First-principles data

Formula, Symmetry, Theory, Result
FePt₅Sb, "P4/mmm, #123", r²SCAN, mean Bader charge (Fe) 1.08 e; mean Bader charge (Pt) -0.40 e; mean Bader charge (Sb) 0.90 e
HgC₁₀N₂H₈Br₂, "Cmmm, #65", r2SCAN+rVV10, mean Bader charge (N) -1.30 e; mean Bader charge (H) 0.10 e; mean Bader charge (Hg) 0.89 e; mean Bader charge (C) 0.21 e; mean Bader charge (Br) -0.59 e
KHI, "R3m, #160", r2SCAN+rVV10, mean Bader charge (K) 0.83 e; mean Bader charge (H) -0.02 e; mean Bader charge (I) -0.81 e
CsTl2PuCl6, P21/c, r2SCAN+U, mean Bader charge (Cs) 0.89 e; mean Bader charge (Tl) 0.76 e; mean Bader charge (Pu) 2.06 e; mean Bader charge (Cl) -0.75 e
alpha-cadmium(II) sulfate, -, r²SCAN, mean Bader charge (Cd) 1.49 e; mean Bader charge (S) 4.08 e; mean Bader charge (O) -1.39 e
Cu₂TeS₃, "Cc, #9", r²SCAN, mean Bader charge (Cu) 0.56 e; mean Bader charge (Te) 1.10 e; mean Bader charge (S) -0.74 e
NaCoNbS₃, "P2₁/m, #11", r²SCAN, mean Bader charge (Na) 0.88 e; mean Bader charge (Co) 0.45 e; mean Bader charge (Nb) 1.81 e; mean Bader charge (S) -1.04 e
CaFeOSe, "Cmc2₁, #36", r²SCAN, mean Bader charge (Ca) 1.54 e; mean Bader charge (Fe) 1.14 e; mean Bader charge (O) -1.37 e; mean Bader charge (Se) -1.32 e
niobium triselenide, "P2₁/m, #11", r2SCAN+rVV10, mean Bader charge (Nb) 1.68 e; mean Bader charge (Se) -0.56 e
Y₂CoPt₄Ge₃, "P4̄m2, #115", r²SCAN, mean Bader charge (Y) 1.84 e; mean Bader charge (Co) 0.34 e; mean Bader charge (Pt) -1.21 e; mean Bader charge (Ge) 0.27 e
NdOs₂, "P6₃/mmc, #194", r²SCAN, mean Bader charge (Nd) 1.48 e; mean Bader charge (Os) -0.74 e
LaAg₂Al₄Si, "P4/nmm, #129", r²SCAN, mean Bader charge (La) 1.47 e; mean Bader charge (Ag) -2.39 e; mean Bader charge (Al) 1.34 e; mean Bader charge (Si) -2.06 e